DFT results

Formula & Space group & Theory & Result \\
\hline
K$_2$LiVF$_6$ & Fm$\bar{3}$m & r²SCAN+U shifted to the HSE06 gap & static index of refraction (electronic only) 1.48; high-frequency dielectric constant 2.19; n at 589 nm 1.49; Abbe coefficient 78; optical absorption edge at 1 μm⁻¹ (direct transitions only) 3.70 eV; calculated absorption onset energy minus bandgap 0.16 eV \\
PbZnCoF$_6$ & P$\bar{3}$1c & r²SCAN+U shifted to the HSE06 gap & static index of refraction (electronic only) 1.61; high-frequency dielectric constant 2.60; n at 589 nm 1.63; birefringence Δn at long wavelengths 0.001; double refraction for 589 nm light 0.000; Abbe coefficient 45 \\
ordered Cs$_{0.5}$Li$_{0.5}$HgCl$_3$ & R$\bar{3}$ & r²SCAN+rVV10 shifted to the HSE06 gap & static index of refraction (electronic only) 1.76; high-frequency dielectric constant 3.09; n at 589 nm 1.80; birefringence Δn at long wavelengths 0.031; double refraction for 589 nm light 0.037; Abbe coefficient 26 \\
Sn2PoS6 & P-31m & r²SCAN shifted to the HSE06 gap + SOC & static index of refraction (electronic only) 3.11; high-frequency dielectric constant 9.66; n at 589 nm 4.13; birefringence Δn at long wavelengths 0.336; double refraction for 589 nm light 0.701; optical absorption edge at 1 μm⁻¹ (direct transitions only) 1.75 eV \\